r2SCAN molecular dynamics predicts that the recoil ejection of Ti from the surface of initially bare TiN(100), with N replaced by 3 F at 1.4 per nm² (kick along the outward normal to the Ti atom, which has 4 Ti-N and 1 Ti-F bonds to the surface and lies 2.04 Å below the highest atom, 0.71 nm² cell at 0 K, one trajectory after a recoil of 9.235 eV) has a kinetic energy of the Ti along the normal (at 87.82 fs) of 1.62 eV, a kinetic energy of the Ti along the normal (at 107.47 fs) of 1.20 eV, a kinetic energy of the Ti along the normal (at 132.73 fs) of 0.86 eV and a kinetic energy of the Ti along the normal (at 160.8 fs) of 0.68 eV.